Calculated properties

crystal  symmetry  case  functional  remark  result
amorphous phase of In-Ga-Zn-O with 3:1:1 cation stoichiometry  -  Zn atom (bonded to 3 O; to 4 O without the defect; 3.50 Å from the defect) at an O vacancy holding one H (charge -1; as H on metal; the missing O was bonded to 2 In and 1 Zn; nearest metals Ga at 1.1 Å, Zn at 1.8 Å, Zn at 2.0 Å, In at 3.3 Å and Zn at 3.4 Å)  r2SCAN meta-GGA  such values missed their lab check; a learned potential made the glass; it may ionize in a larger cell; metals trap two of the electrons, and in HSE06 such forms are almost never as stable as charge +1  ⁶⁷Zn quadrupolar coupling constant C_Q 49.4 MHz; asymmetry parameter of the nuclear quadrupole interaction 0.59
solid In(C6H13O)3(C7H10N2) (C6H13O has SMILES CCC(C)([O-])CC, C7H10N2 has SMILES CN(C)c1ccncc1)  -  P21/c phase, molecular solid, 4 formula units in each primitive cell  rev-vdW-DF2  -  d_avg(In–O) 2.055 Å; d_avg(In–N) 2.235 Å; closest intermolecular O···H contact 2.28 Å; shortest intermolecular hydrogen–hydrogen contact distance 2.20 Å; closest intermolecular C···H contact 2.78 Å
amorphous SiO2 with 4.1 OH per nm²  -  C atom (in a molecule with no bond to the surface; bonded to 3 H and C; 0.7 Å below the adsorbate-free surface's top heavy atom; one of 2 alike) of intact adsorbed (3-aminopropyl)triethoxysilane, coverage 0.69 per nm²  r2SCAN ΔSCF on r2SCAN+rVV10 geometries  not checked against measurements; one small patch, and a learned potential made the glass; the surface is metastable, as it has a lower form  core-level C 1s binding-energy shift (relative to C bonded to 3 H and C in gaseous APTES) -0.02 eV; initial-state part of the C 1s shift (relative to C bonded to 3 H and C in gaseous APTES) 0.83 eV; final-state (screening) part of the C 1s shift (relative to C bonded to 3 H and C in gaseous APTES) -0.85 eV
diamond-cubic Ge  Fd-3m  Mg on Ge's site, charge -2, no free-carrier scattering  PBEsol (partly with r2SCAN force constants) + T-matrix and Boltzmann transport  the same calculation in r2SCAN missed its lab check on dopants that give free carriers; the host's gap nearly or wholly closes in this functional; sensitive to a small gap between the defect's levels  lattice contribution to the thermal conductivity at 300 K with 1 × 10¹⁷ defects per cm³ 49.8 W m-1 K-1; lattice component of the thermal conductivity at 300 K with 1 × 10¹⁸ defects per cm³ 48.9 W m-1 K-1; κph (T = 300 K, n_def = 1 × 10¹⁹ cm⁻³) 43.2 W m-1 K-1; lattice heat conductivity for 1 × 10²⁰ defects per cubic centimetre at 300 K 28.0 W m-1 K-1; κph (T = 300 K, n_def = 1 × 10²¹ cm⁻³) 11.8 W m-1 K-1
ZrO2, tetragonal, S.G. P42/nmc  -  -2% biaxial strain relative to the polar phase's (001) plane, lowest-energy orientation for this phase  r2SCAN meta-GGA  not checked against measurements  mean optical dielectric constant 5.10
AlN(10-10) with NH2 on every surface Al and H on every surface N, one per atom  -  reaction N-H* + AlMe2(OiPr) → N-AlMe(OiPr)* + CH4 (first ligand exchange), in-plane supercell area 0.93 nm²  r2SCAN+rVV10  other bonds change too  zero-point energy correction to the activation energy from the adsorbed state -0.07 eV; zero-point correction to ETS, with the separated reactants as the zero of energy -0.04 eV; ZPE(separated products) − ZPE(separated reactants) 0.02 eV
the reaction Ti(N(CH3)2)2Cl2* + AlI3* → Ti(N(CH3)2)2Cl* + AlClI3* on Al-terminated γ-TiAl(110)  -  -  harmonic transition-state theory on RPBE//rev-vdW-DF2  a bond is so stretched that an adsorbate may be little more than its pieces; only an estimate, as no saddle converged; a reactant or product has no intact minimum  log10 of the site-normalized backward rate constant in s⁻¹ at unit coverages, 300 °C 5.9
InGaZnO4  P2/m  S on O's site, with its cations ordered, on the O site with 1 Ga + 3 In neighbours at a mean 2.15 Å, net spin 1 μB at charge +1 and 0 μB at charge 0, in a metastable form at charge +1  HSE06 hybrid DFT  one charge is never the lowest (negative U); such energies were too low in their lab check  vertical emission energy for radiative capture of an electron by the defect in charge state +1 1.50 eV; vertical photoionization energy for hole emission from charge state +1 1.52 eV
the gas-phase dissociative ionization e⁻ + AlH2Ph → AlHPh + H⁺ + 2 e⁻  -  -  CCSD(T)//ωB97X-D3(BJ)  not checked against measurements  thermodynamic energy threshold E_thr at 0 K 17.24 eV
amorphous HfO2 with 6.7 OH/nm²  -  reaction O-H* + Hf(NMe2)4 → O-Hf(NMe2)3* + HNMe2 (Hf(NMe2)4 = tetrakis(dimethylamido)hafnium) at a full inhibitor layer of methanethiol (bound by MeSH + OH* → CH3S* + H2O; 3.3 per nm²), in-plane cell area 1.19 nm²  r2SCAN+rVV10  not checked against measurements; one patch of a glass that a learned potential made  ΔEr for forming the adsorbed products from the non-interacting reactants -1.73 eV; overall reaction energy, separated reactants to separated products -1.14 eV
hydrogenated amorphous silicon carbon nitride (SiCN:H) with 39 at.% H (model composition Si36N22C28H54)  -  reaction Si-C + HF → Si-F + H-C of one molecule with one Si-C bond, single 1.87 Å bond chosen for low ETS, 4 C around the attacked Si, 1 H and 3 Si around the leaving C, whose other bonds make 85°, 104° and 123° with this one  PBE0-D3(BJ) on r2SCAN+rVV10 geometries  the same calculation in r2SCAN+rVV10 missed its lab check on reaction energies; the glass is a bond-switching model  energy of the product minus that of the free molecule plus the empty glass -1.44 eV
aqueous cleavage of the Hf-N bond of Hf(NH2)3-NHHf(NH2)3 (a cluster model of a nitrogen-rich nitride of Hf) by OH⁻  -  hydrolytic pathway, 1 M etchant, 3 added explicit waters  ωB97M-V/C-PCM//B3LYP-D4  this method missed its lab check; includes the metal's uptake of water; the metal may hold too few waters; forms with a further bridge, which can be much lower, were left out  free energy of the pre-reaction complex with respect to the isolated reactants at 25 °C -254.3 kJ mol⁻¹; G(TS) − ΣG(isolated reactants) for Hf–N bond cleavage at 25 °C -200.5 kJ mol⁻¹; ΔGPC relative to isolated reactants (T = 25 °C) -283.6 kJ mol⁻¹